compound	space group	method	result
Pd7Pt2Bi2	Imm2	r²SCAN	bismuth electric field gradient (Vzz) -12.0 ×10²¹ V/m²; asymmetry parameter η of the Bi EFG tensor 0.49; abs(CQ) for Bi 122 MHz; highest zero-field quadrupole resonance frequency of the Bi nuclei 19.9 MHz
Ba2YCu3O6F	Pmmm	r2SCAN+U	fluorine electric field gradient (Vzz) 11.9 ×10²¹ V/m²; asymmetry parameter η of the F EFG tensor 0.49
CoNi2AgN	P4/mmm	r²SCAN	cobalt electric field gradient (Vzz) -7.01 ×10²¹ V/m²; asymmetry parameter η of the Co EFG tensor 0.00; abs(CQ) for Co 71.1 MHz; highest zero-field quadrupole resonance frequency of the Co nuclei 15.2 MHz; nickel electric field gradient (Vzz) 3.63 ×10²¹ V/m²; asymmetry parameter η of the Ni EFG tensor 0.84
La4NbN5	I4	r²SCAN	lanthanum electric field gradient (Vzz) -11.3 ×10²¹ V/m²; asymmetry parameter η of the La EFG tensor 0.75; abs(CQ) for La 56.2 MHz; highest zero-field quadrupole resonance frequency of the La nuclei 11.3 MHz; niobium electric field gradient (Vzz) 14.7 ×10²¹ V/m²; asymmetry parameter η of the Nb EFG tensor 0.00
WCoRu	Ima2	r²SCAN	tungsten electric field gradient (Vzz) -6.84 ×10²¹ V/m²; asymmetry parameter η of the W EFG tensor 0.37; cobalt electric field gradient (Vzz) -1.48 ×10²¹ V/m²; asymmetry parameter η of the Co EFG tensor 0.83; abs(CQ) for Co 15.1 MHz; highest zero-field quadrupole resonance frequency of the Co nuclei 2.99 MHz
Zr3PdZn8	R3m	r²SCAN	palladium electric field gradient (Vzz) 0.98 ×10²¹ V/m²; asymmetry parameter η of the Pd EFG tensor 0.00; abs(CQ) for Pd 15.7 MHz; highest zero-field quadrupole resonance frequency of the Pd nuclei 4.71 MHz
NaV3Br8	R-3m	r2SCAN+U+rVV10	sodium electric field gradient (Vzz) 0.14 ×10²¹ V/m²; asymmetry parameter η of the Na EFG tensor 0.01; abs(CQ) for Na 0.341 MHz; highest zero-field quadrupole resonance frequency of the Na nuclei 0.170 MHz; vanadium electric field gradient (Vzz) -1.48 ×10²¹ V/m²; asymmetry parameter η of the V EFG tensor 0.14
Y4Ru3Ag	P4/mmm	r²SCAN	yttrium electric field gradient (Vzz) 1.98 ×10²¹ V/m²; asymmetry parameter η of the Y EFG tensor 0.87; silver electric field gradient (Vzz) 0.77 ×10²¹ V/m²; asymmetry parameter η of the Ag EFG tensor 0.00
AgMgVCl6	P-31c	r2SCAN+U	silver electric field gradient (Vzz) -1.56 ×10²¹ V/m²; asymmetry parameter η of the Ag EFG tensor 0.01; magnesium electric field gradient (Vzz) 0.20 ×10²¹ V/m²; asymmetry parameter η of the Mg EFG tensor 0.00; abs(CQ) for Mg 0.983 MHz; highest zero-field quadrupole resonance frequency of the Mg nuclei 0.295 MHz
AlC4N2H4Br3	C2/c	r2SCAN+rVV10	aluminum electric field gradient (Vzz) -0.70 ×10²¹ V/m²; asymmetry parameter η of the Al EFG tensor 0.78; abs(CQ) for Al 2.47 MHz; highest zero-field quadrupole resonance frequency of the Al nuclei 0.677 MHz; nitrogen electric field gradient (Vzz) -6.65 ×10²¹ V/m²; asymmetry parameter η of the N EFG tensor 0.43
Pd6In2H	Fm-3m	r²SCAN	palladium electric field gradient (Vzz) -5.99 ×10²¹ V/m²; asymmetry parameter η of the Pd EFG tensor 0.00; abs(CQ) for Pd 95.5 MHz; highest zero-field quadrupole resonance frequency of the Pd nuclei 28.7 MHz; indium electric field gradient (Vzz) 0.00 ×10²¹ V/m²; hydrogen electric field gradient (Vzz) 0.00 ×10²¹ V/m²
VO(HPO4)·2H2O	P2_1/c	r2SCAN+U+rVV10	vanadium electric field gradient (Vzz) 3.41 ×10²¹ V/m²; asymmetry parameter η of the V EFG tensor 0.50; abs(CQ) for V 4.29 MHz; highest zero-field quadrupole resonance frequency of the V nuclei 0.896 MHz; phosphorus electric field gradient (Vzz) 1.99 ×10²¹ V/m²; asymmetry parameter η of the P EFG tensor 0.38
MoOSeCl7	P-1	r2SCAN+U+rVV10	molybdenum electric field gradient (Vzz) 16.2 ×10²¹ V/m²; asymmetry parameter η of the Mo EFG tensor 0.17; abs(CQ) for Mo 8.60 MHz; highest zero-field quadrupole resonance frequency of the Mo nuclei 2.57 MHz; oxygen electric field gradient (Vzz) -2.29 ×10²¹ V/m²; asymmetry parameter η of the O EFG tensor 0.36
barium zinc fluoride	Pnma	r²SCAN	barium electric field gradient (Vzz) -8.39 ×10²¹ V/m²; asymmetry parameter η of the Ba EFG tensor 0.90; abs(CQ) for Ba 47.9 MHz; highest zero-field quadrupole resonance frequency of the Ba nuclei 27.0 MHz; zinc electric field gradient (Vzz) -4.16 ×10²¹ V/m²; asymmetry parameter η of the Zn EFG tensor 0.94
NaMoH2F8	Cccm	r2SCAN+U	sodium electric field gradient (Vzz) -0.35 ×10²¹ V/m²; asymmetry parameter η of the Na EFG tensor 0.87; abs(CQ) for Na 0.873 MHz; highest zero-field quadrupole resonance frequency of the Na nuclei 0.488 MHz; molybdenum electric field gradient (Vzz) 14.7 ×10²¹ V/m²; asymmetry parameter η of the Mo EFG tensor 0.69
Co2SnP	Pmmn	r²SCAN	cobalt electric field gradient (Vzz) -2.03 ×10²¹ V/m²; asymmetry parameter η of the Co EFG tensor 0.36; abs(CQ) for Co 20.6 MHz; highest zero-field quadrupole resonance frequency of the Co nuclei 4.36 MHz; tin electric field gradient (Vzz) 7.43 ×10²¹ V/m²; asymmetry parameter η of the Sn EFG tensor 0.45